DFT results

antifluorite Ca2Sn by r²SCAN+rVV10 → shear modulus 24 GPa, Young's modulus 57 GPa
TiSiO4 (F-43m) by DFT-r2SCAN → shear modulus 28 GPa, Young's modulus 77 GPa
Cs2NaRhF6 (Fm-3m, cubic) by r²SCAN+rVV10 → shear modulus 25 GPa, Young's modulus 65 GPa
CaAu3Ga3 (P21/m, monoclinic) by DFT-r2SCAN → shear modulus 22 GPa, Young's modulus 60 GPa
Cu2ZnGeTeSe3 (Cm, monoclinic) by r²SCAN+rVV10 → shear modulus 29 GPa, Young's modulus 75 GPa
InAl2P3 (Cc, monoclinic) by DFT-r2SCAN → shear modulus 45 GPa, Young's modulus 115 GPa
Ta11O2 (P1) by DFT-r2SCAN → shear modulus 79 GPa, Young's modulus 213 GPa
Pr3P2 (R-3m) by r²SCAN+D4 → shear modulus 31 GPa, Young's modulus 77 GPa